First-principles data

We ran DFT-r2SCAN on orthorhombic niobium tungsten molybdenum sulfide NbWMo2S8 in Pmm2 (-2% equibiaxial strain in (010)) and found that its N(E) within ~0.4 eV of EF is 0.218 states/eV per atom.
When Ga3Al3N4P2 in Cm is calculated with vdW-DF-C09, the N(E) within ~0.4 eV of EF is 0.035 states/eV per atom.
When CoNi2B3 in Amm2 is calculated with DFT (LDA), the N(E) within ~0.4 eV of EF is 0.396 states/eV per atom.
When Zr6Co7Al16 in Fm-3m (-0.5% uniaxial strain along [001]) is calculated with DFT-PBEsol, the N(E) within ~0.4 eV of EF is 0.710 states/eV per atom, the strain energy is -0.541 meV per atom and the uniaxial stress (tension positive) is 0.337 GPa.
We ran GFN1-xTB (tight binding) on orthorhombic niobium molybdenum sulfide NbMo3S8 in Imm2 (+0.5% equibiaxial strain in (001)) and found that its N(E) within ~0.4 eV of EF is 0.329 states/eV per atom.
When VCoSi in Pnma (-2% biaxial strain in the (100) plane) is calculated with DFT-PBE, the N(E) within ~0.4 eV of EF is 0.724 states/eV per atom, the strain energy is 12.44 meV per atom and the half-trace of the in-plane stress tensor (compression negative) is -8.310 GPa.
When trigonal Ga3N2P in P3m1 (-1.2% equibiaxial strain in (0001)) is calculated with DFT-r2SCAN, the N(E) within ~0.4 eV of EF is 0.048 states/eV per atom, the strain energy is 3.989 meV per atom and the half-trace of the in-plane stress tensor (compression negative) is -3.716 GPa.
We ran DFT (LDA) on MoSi3C4 in P3m1 (remark: doubtful: the average over energy may be far from the value at the Fermi level itself, and can even change the other way) and found that its N(E) within ~0.4 eV of EF is 0.226 states/eV per atom.
When orthorhombic hafnium vanadium oxide HfVO4 in Pmc21 (+0.5% uniaxial deformation along [001]) is calculated with DFT-PBE, the N(E) within ~0.4 eV of EF is 0.191 states/eV per atom, the spin polarization near the Fermi level is 82.98 % and the maximum local spin moment is 1.130 μ_B.
We ran DFT-PBEsol on monoclinic tungsten molybdenum telluride WMoTe4 in P21/m (+4.5% uniaxial deformation along [100]) and found that its N(E) within ~0.4 eV of EF is 0.389 states/eV per atom.
We ran DFT-PBEsol on cubic gallium oxide Ga3O4 in Fd-3m and found that its N(E) within ~0.4 eV of EF is 0.208 states/eV per atom.
When monoclinic Al6AsN5 in Cm is calculated with DFT-PBE, the N(E) within ~0.4 eV of EF is 0.021 states/eV per atom.